Relaxed structures from a DFT study of the gas-phase ligand exchange Mo(CH2CHCH2)Cp(CO)2 + GeH4 → MoHCp(CO)2 + GeH3CH2CHCH2

They can include metastable forms and fragments. Learned potentials proposed many of the starting structures.

A free molecule (3 C, 1 Ge and 8 H atoms, singlet), relaxed in ωB97X-D3(BJ):
12
pbc="F F F"
C -0.42 1.929 0.604
H -0.095 2.962 0.445
H -0.825 1.679 1.591
C -0.328 1.014 -0.364
H 0.092 1.314 -1.334
C -0.705 -0.431 -0.232
H -1.279 -0.773 -1.109
H -1.324 -0.601 0.663
Ge 0.898 -1.553 -0.092
H 1.825 -1.28 -1.29
H 1.647 -1.215 1.207
H 0.515 -3.044 -0.087

The products' complex (10 C, 1 Ge, 14 H, 1 Mo and 2 O atoms, singlet), relaxed in ωB97X-D3(BJ):
28
pbc="F F F"
Mo -0.81 -0.421 -0.128
C -1.237 1.822 -0.118
H -1.591 2.235 -1.067
H -1.859 2.079 0.745
C 0.153 1.599 0.064
H 0.506 1.667 1.1
C 1.195 2.043 -0.946
H 1.495 3.086 -0.735
H 0.777 2.033 -1.965
C -0.529 -0.666 2.205
H -0.689 0.17 2.887
C 0.713 -1.017 1.582
H 1.668 -0.515 1.727
C 0.483 -2.152 0.769
H 1.227 -2.673 0.167
C -0.903 -2.499 0.879
H -1.394 -3.334 0.381
C -1.514 -1.594 1.794
H -2.559 -1.6 2.101
C -2.683 -0.131 -0.599
O -3.807 0.015 -0.81
C -0.606 -1.256 -1.851
O -0.465 -1.85 -2.846
Ge 2.812 0.947 -0.926
H 3.35 0.858 0.517
H 3.903 1.583 -1.806
H 2.531 -0.477 -1.427
H -0.166 0.048 -1.693

An intermediate (10 C, 1 Ge, 14 H, 1 Mo and 2 O atoms, singlet), relaxed in ωB97X-D3(BJ):
28
pbc="F F F"
Mo -0.191 -0.522 -0.381
C 0.245 0.964 1.294
H 0.331 1.963 0.84
H -0.656 0.965 1.93
C 1.444 0.693 2.139
H 2.418 0.861 1.66
C 1.431 0.251 3.403
H 0.489 0.067 3.934
H 2.358 0.056 3.949
C -1.976 0.979 -0.622
H -2.053 1.882 -0.019
C -2.486 -0.299 -0.274
H -3.049 -0.536 0.627
C -2.146 -1.215 -1.322
H -2.434 -2.263 -1.38
C -1.416 -0.48 -2.309
H -1.025 -0.873 -3.247
C -1.308 0.876 -1.873
H -0.85 1.696 -2.424
C 0.793 -1.963 -1.345
O 1.365 -2.777 -1.912
C -0.311 -1.721 1.238
O -0.412 -2.394 2.152
Ge 1.702 0.902 -1.359
H 1.416 2.414 -1.181
H 1.828 0.678 -2.892
H 3.123 0.678 -0.8
H 1.369 -0.882 0.177
